| formula | functional | result |
|---|---|---|
| zinc-blende BN (110)/La2Zr2O7 (110) interface | r2SCAN+rVV10 | work of separation 1.03 J m-2; minimum distance across the interface d_min 1.46 Å; interfacial dipole 1.90 eV |
| Os (0001)/NiSi (111) interface, lattice match 2 | r2SCAN+rVV10 | work of separation 4.87 J m-2; minimum distance across the interface d_min 2.31 Å; contact potential Vc 0.495 eV |